Computed values

We ran GGA-PBEsol on Y2ScAg3O6 in C2/m and found that its heat of formation is -2.30 eV per atom. We ran PET-OMat-S (machine-learned potential) on CoAuIn4 in P4/mmm and found that its heat of formation is -0.08 eV per atom.